DFT results

At the r²SCAN level, orthorhombic scandium cobalt silicide (ScCoSi) in Pnma, no. 62 shows a mean energy of a set of vacancies of 2.43 eV.
According to r²SCAN, NbCoAl in Pnma has a mean energy of a set of vacancies of 2.52 eV.
At the r²SCAN level, tetragonal intermetallic Ta4Co8Ga3Al in I4/mmm, no. 139 shows a mean energy of a set of vacancies of 1.80 eV.
At the r²SCAN level, cubic intermetallic NbNi5 in F-43m, no. 216 shows a mean energy of a set of vacancies of 1.71 eV.
At the r²SCAN level, orthorhombic molybdenum osmium silicide (MoOsSi) in Pnma, no. 62 shows a mean energy of a set of vacancies of 1.85 eV.
At the r²SCAN level, ZrFeCo in Imma shows a mean energy of a set of vacancies of 2.15 eV.
At the r²SCAN level, trigonal intermetallic Zr4Fe6CoAl in P-3m1, no. 164 shows a mean energy of a set of vacancies of 2.69 eV.
According to r²SCAN, tetragonal niobium manganese aluminum silicide (Nb4MnAlSi2) in I4/mcm, no. 140 has a mean energy of a set of vacancies of 2.54 eV.
At the r²SCAN level, rhombohedral Ba4RhPt3Si3Sb in R3, no. 146 shows a mean energy of a set of vacancies of 2.08 eV.
According to r²SCAN, monoclinic niobium nickel silicide (Nb2Ni3Si) in P21/m, no. 11 has a mean energy of a set of vacancies of 1.97 eV.
According to r²SCAN, tetragonal intermetallic Sc2NiAl8 in P4/mmm, no. 123 has a mean energy of a set of vacancies of 1.17 eV.
According to r²SCAN, BaPtSi in P213 has a mean energy of a set of vacancies of 2.20 eV.
According to r²SCAN, orthorhombic intermetallic TaNi3 in Pmmn, no. 59 has a mean energy of a set of vacancies of 1.78 eV.
At the r²SCAN level, hexagonal Sc2Mg2Zr4Nb2Al9 in P-6m2, no. 187 shows a mean energy of a set of vacancies of 1.92 eV.
At the r²SCAN level, orthorhombic Ni2Si shows a mean energy of a set of vacancies of 0.93 eV.
According to r²SCAN, hexagonal scandium copper germanide (ScCuGe) in P-62m, no. 189 has a mean energy of a set of vacancies of 1.69 eV.